Q: What does CHGNet 0.3.0 (machine-learned potential) give for calcite-type CCoO<sub>3</sub> (+3% uniaxial strain along [0001], other dimensions held)?
A: The strain energy is 1.363 meV per atom and the axial stress under uniaxial loading (tensile positive) is 1.809 GPa.

Q: What does PET-OMat-S (machine-learned potential) give for ordered Cd<sub>0.5</sub>Hg<sub>0.5</sub>Te (space group R3m) (+1.5% uniaxial strain along [0001])?
A: The strain energy is 1.203 meV per atom and the axial stress under uniaxial loading (tensile positive) is 0.729 GPa.

Q: What does DFT (PBE) give for intermetallic PdAu<sub>2</sub>In<sub>3</sub> (space group R3m) (+1% biaxial strain in the (0001) plane) (remark: doubtful)?
A: The strain energy is 1.121 meV per atom.

Task: estimate the PBE+D3(BJ) result for LiBiO<sub>2</sub> (lithium bismuth oxide) (space group P4mm) (+4.5% biaxial strain in the (100) plane) (remark: doubtful: the cell's symmetry or starting geometry may have kept it from a lower structure).
Answer: strain energy 1.153 meV per atom and avg. in-plane stress (+ = tension) 0.483 GPa